DFT results

According to HSE06 on r2SCAN geometries, an In atom (bonded to 5 O; 3.69 Å from the defect) at interstitial H (charge -1; as H on metal; nearest metals Ga at 1.6 Å, Zn at 2.0 Å, Ga at 2.8 Å, In at 3.0 Å and Ga at 3.3 Å) in InGaZnO4 in the amorphous state (remark: such values missed their lab check, which had only other elements; a learned potential made the glass; usually not the lowest form at this charge; includes a lasting rearrangement of the glass) has a C_Q(¹¹⁵In) of -174 MHz.

According to DFT (r2SCAN), an In atom (bonded to 5 O; 3.30 Å from the defect) at an O vacancy holding one H (charge +1; as H on metal; the missing O was bonded to 1 In and 2 Ga; nearest metals Ga at 1.8 Å, In at 2.0 Å, Ga at 2.7 Å, Zn at 3.2 Å and In at 3.3 Å) in amorphous oxide with a metal composition of In:Ga:Zn = 2:1:1 (remark: such values missed their lab check, which had only other elements; a learned potential made the glass) has a C_Q(¹¹⁵In) of 228 MHz and an EFG asymmetry parameter η of 0.54.